wurtzite GaN with La on 33.3% of the cation sites, (0001) film at 0% biaxial strain, one quasi-random Ga32La16N48 cell / r2SCAN+rVV10 (remark: not checked against measurements) / a-axis lattice constant 3.431 Å / unit-cell parameter c 5.520 Å
rutile SnO2 (P42/mnm), La on Sn's site / r²SCAN / shortest La–O bond length, q = 0 2.25 Å / distance of the La atom from the lattice site, charge 0 0.36 Å / shortest La–O bond length, q = -1 2.27 Å / distance of the La atom from the lattice site, charge -1 0.29 Å
gas-phase dissociative electron attachment e⁻ + Ru(Me-amd) → Ru + Me-amd⁻, Me-amd: N,N'-dimethylacetamidinato / CCSD(T)//ωB97X-D3(BJ) (remark: not checked against measurements; a ground state's spin is unsure; an atom's spin-orbit lowering may be too small) / thermodynamic energy threshold E_thr at 0 K 1.15 eV
reaction [Ga(C2H7NO)(H2O)4]³⁺ ⇌ [Ga(C2H7NO)(OH)(H2O)3]²⁺ + H⁺ in aqueous solution, ligand, in any protonation state: ethanolamine / ωB97M-V/SMD//B3LYP-D4 with no outer waters and a literature proton hydration energy (remark: this method missed its lab check; the method's mean absolute error on like measurements is 4.1 log units) / pKa (25 °C) -4.2 / ΔrG° at 25 °C -24.0 kJ mol⁻¹
amorphous In-Ga-Zn oxide (In:Ga:Zn = 1:1:2), Zn atom (bonded to 4 O; 3.08 Å from the defect) at interstitial H (charge -1; as a hydroxyl; nearest metals Zn at 2.4 Å, Zn at 2.5 Å, Zn at 2.6 Å, In at 2.8 Å and Zn at 3.1 Å) / LAK on r2SCAN geometries (remark: such values missed their lab check; a learned potential made the glass; it may ionize in a larger cell; metals trap two of the electrons, and in HSE06 such forms are almost never as stable as charge +1) / electric quadrupole interaction constant C_Q(⁶⁷Zn) 15.1 MHz
non-crystalline InGaZnO4 formed by cooling at 3 kelvin per picosecond, O atom (bonded to 1 Ga and 3 Zn; 3.59 Å from the defect) at interstitial H (charge -1; as H on metal; nearest metals Ga at 1.6 Å, Zn at 2.0 Å, Ga at 2.7 Å, Ga at 2.8 Å and Zn at 3.0 Å) / r²SCAN (remark: such values missed their lab check; a learned potential made the glass; usually not the lowest form at this charge) / ¹⁷O QCC (C_Q) 3.28 MHz / EFG tensor asymmetry 0.75
Si (Fd-3m, No. 227), substitutional B on the Si site at the 30° Shockley partial dislocation, Burgers vector 1/6⟨112⟩, line along ⟨110⟩, glide plane (111), core structure: glide set, with its core atoms paired along the line, one defect per 15.4 Å of line / r²SCAN (remark: this method missed its lab check) / defect–dislocation interaction energy, attraction counted as positive, Fermi energy 0.14 eV above the valence band edge 0.25 eV / defect–dislocation interaction energy, attraction counted as positive, Fermi energy 0.73 eV above the valence band edge 0.25 eV
NH3 on AlN(0001) with 75% of top Al sites capped by OH and 25% by H2O, coverage 1.00 per nm², intact / HSE06-D3//r2SCAN+rVV10 (remark: not checked against measurements; the slab has an unscreened polarization field; the surface is metastable, as it has a lower form; at best metastable, as a reacted form is lower in r2SCAN+rVV10) / adsorption energy, defined as E(adsorbate/surface) − E(surface) − E(free adsorbate) -0.48 eV
β-Si3N4, manganese incorporated on the silicon sublattice, charge -1, spin 2, about Cs symmetry, nucleus: Si with 4 N at 1.70 to 1.74 Å, 2.99 Å from the atom with the most spin / HSE (remark: the isotropic part lacks core polarization) / ²⁹Si principal hyperfine coupling constant (smallest in magnitude) -3.69 MHz / intermediate-magnitude principal value of the ²⁹Si hyperfine tensor -4.11 MHz / largest-magnitude principal value of the ²⁹Si hyperfine tensor -6.27 MHz
slab model of the orthorhombic Pca21 HfO2 (001) surface (free-standing, 3 cation layers), polar axis c, 1×2 cell, with 1 × (O²⁻ added on the positive face and O²⁻ taken off on the negative face) per 52 Å² cell / r2SCAN+rVV10 (remark: not checked against measurements; it may have no barrier to the lower form; only metastable) / polar displacement in the middle of the film as a fraction of the bulk value, along the bulk displacement direction 112 % / magnitude of the in-plane cation off-centering relative to the anions at the slab center 0.115 Å / polar displacement Δz (cation minus anion) in the central layers of the slab, toward the positive surface 0.321 Å
otherwise H-covered Ge(001)-2×1, reaction GeH3* + H* → GeH2* + H2(g) (elimination from an adsorbed fragment; the group's H leaves with the other site's H) at the two atoms of one dimer (Ge-GeH3 and Ge-H), 2.56 nm² cell / RPBE//r2SCAN+rVV10 (remark: not checked against measurements; a lower path may exist; may be too high, as the path was followed without spin) / energy barrier 1.73 eV
MoSi2 (I4/mmm, No. 139), vacancy-mediated migration of titanium, on Mo's site, paired with a vacancy of Mo, rich limits set by the pure elements or spontaneous vacancies, ignoring other compounds / r²SCAN (remark: this method missed its lab check; may not be converged with the cell's size; a structure wasn't relaxed in its final electronic state; an upper bound; diffusion in real samples may be far faster) / Mo-rich activation energy for diffusion via equilibrium vacancies 10.14 eV / Si-rich activation energy for diffusion via equilibrium vacancies 8.73 eV